DFT results

PBE0-D3(BJ)/SMD//B3LYP-D4 with 12 explicit outer waters gives the acid–base equilibrium [Co(OH)(H$_{2}$O)$_{5}$]²⁺ ⇌ H⁺ + [Co(OH)$_{2}$(H$_{2}$O)$_{4}$]⁺ in aqueous medium (remark: the same calculation in ωB97M-V/SMD missed its lab check; the method's mean absolute error on like measurements is 2.2 log units) a pK_a at 25 °C of 4.5.
r2SCAN-D4/SMD//B3LYP-D4 with 12 explicit outer waters predicts that the aqueous deprotonation C$_{4}$H$_{5}$O$_{5}$⁻ → C$_{4}$H$_{4}$O$_{5}$²⁻ + H⁺ (ligand, in any protonation state: L-malate) (remark: the method's mean absolute error on like measurements is 2.0 log units) has a pK_a at 25 °C of 2.2.
ωB97M-V/C-PCM//B3LYP-D4 with no outer waters and a literature proton hydration energy predicts that the acid ionization [Sc(OH)$_{3}$(H$_{2}$O)$_{3}$](aq) ⇌ H⁺(aq) + [Sc(OH)$_{4}$(H$_{2}$O)$_{2}$]⁻(aq) (remark: the same calculation in ωB97M-V/SMD missed its lab check) has a pK_a at 25 °C of 11.9.
ωB97M-V/SMD//B3LYP-D4 with 12 explicit outer waters plus a DLPNO-CCSD(T) correction found without them predicts that the aqueous equilibrium [VO(C6H5O2)(OH)(H2O)2]⁺ ⇌ [VO(C6H5O2)(OH)2] + H2O + H⁺ (ligand, in any protonation state: catecholate) (remark: the same calculation in ωB97M-V/SMD missed its lab check; the method's mean absolute error on like measurements is 1.9 log units) has a pK_a at 25 °C of 5.3.
PBE0-D3(BJ)/SMD//B3LYP-D4 with no outer waters and a literature proton hydration energy gives the reaction [GeF$_{2}$(OH)$_{2}$(H$_{2}$O)$_{2}$](aq) ⇌ [GeF$_{2}$(OH)$_{3}$]⁻(aq) + H$_{2}$O + H⁺(aq) (remark: the same calculation in ωB97M-V/SMD missed its lab check; the method's mean absolute error on like measurements is 4.1 log units) a pK_a at 25 °C of -4.4.
r2SCAN-D4/SMD//B3LYP-D4 with no outer waters and a literature proton hydration energy predicts that the acid ionization [Cu(C$_{3}$H$_{3}$O$_{4}$)(H$_{2}$O)$_{2}$](aq) ⇌ H⁺(aq) + [Cu(C$_{3}$H$_{2}$O$_{4}$)(H$_{2}$O)$_{2}$]⁻(aq) (ligand, in any protonation state: malonate) (remark: the same calculation in ωB97M-V/SMD missed its lab check; the method's mean absolute error on like measurements is 4.0 log units) has a pK_a at 25 °C of 8.9.
ωB97M-V/SMD//B3LYP-D4 with 12 explicit outer waters gives the aqueous equilibrium [Pt(H2O)4]²⁺ ⇌ [Pt(OH)(H2O)3]⁺ + H⁺ (remark: this method missed its lab check; the method's mean absolute error on like measurements is 1.6 log units) a pK_a at 25 °C of 2.1 and a Δ$_{r}$G° at 25 °C of 11.9 kJ/mol.
ωB97M-V/C-PCM//B3LYP-D4 with no outer waters and a literature proton hydration energy gives the acid–base equilibrium [MnCl(H$_{2}$O)$_{5}$]²⁺ ⇌ H⁺ + [MnCl(OH)(H$_{2}$O)$_{4}$]⁺ in aqueous medium (remark: the same calculation in ωB97M-V/SMD missed its lab check) a pK_a at 25 °C of -13.1.